Computed values

CsCl-type CaTl (Pm-3m); DFT-PBEsol; enthalpy of formation: -0.50 eV per atom; vs observed: formation enthalpy -163.2 kJ/mol, or -0.8457 eV/atom
tetragonal BaS2 (I4/mcm), gap: HSE06, wavelength: 589, thickness: 500; r2SCAN with independent particles and HSE06's gap, at 589 nm; sub-direct-gap refractive index n(589 nm): 2.32; refractive-index anisotropy Δn at 589 nm (when below the direct energy gap): 0.195
monoclinic SrCa(TeO3)2 (P21/c); DFT-r2SCAN; magnetic moment: 0.00 Bohr magnetons per atom
orthorhombic ThW2SiC (Cmcm); r2SCAN, for the best-conducting or the mean polarisation (remark: above a zero of ε1 at 0.86 eV that is too damped to count); lowest plasmon energy ħω_p (highest-conductivity or averaged polarization): 17.39 eV
Na2BaO2 (P-3m1); r2SCAN+rVV10; enthalpy of formation: -1.96 eV per atom
corundum-type Mg4Ta2O9 (P-3c1); DFT-r2SCAN; mass per unit volume: 6.20 g/cm³; decomposition energy (negative if stable): -24 meV/atom; E_coh: 6.32 eV per atom
Li2ZnCl4 (I-42m); r2SCAN+rVV10; maximum electromechanical coupling coefficient k_t²: 3.9 %; piezoelectric charge coefficient d33 along the direction of its maximum: 10.2 pC/N; maximum longitudinal piezoelectric constant e33: 0.23 C/m²; maximum effective transverse piezoelectric coefficient e31,f: 0.23 C/m²; g33,max: 236.0 mV m/N; maximum energy harvesting figure of merit e31,f²/ε: 1.2 GPa
orthorhombic LiSr2Sn3 (Pmmn); DFT-PBE; calculated VBM–CBM gap: 0.00 eV
monoclinic RbTlPt3Se4 (Cm); DFT-HSE06; calculated smallest valence-to-conduction band separation at the same k-point: 1.66 eV
cubic LiRh2Si (Fm-3m); DFT-r2SCAN; rms group velocity of electrons at the Fermi energy: 9.45 10⁵ m/s
monoclinic Tl2I3Br (P21/m); r2SCAN+rVV10; mass per unit volume: 6.36 g/cm³; decomposition energy (negative if stable): 51 meV/atom; E_coh: 2.28 eV per atom
LiGa2Ge2 (P3m1); linear response in PBEsol; EPC constant λ: 0.51
Fr2Ba2AsP (P4mm); DFT-HSE06; calculated VBM–CBM gap: 1.31 eV
tetragonal BaCdSbH (P4/nmm); DFT-HSE06; calculated VBM–CBM gap: 0.37 eV
orthorhombic MgZnSbN3 (Cmc21); r2SCAN+rVV10; magnetic moment: 0.00 Bohr magnetons per atom
Cs4PbSe3 (Cm); DFT-PBE; mass per unit volume: 4.10 g/cm³; decomposition energy (negative if stable): 34 meV/atom; E_coh: 2.63 eV per atom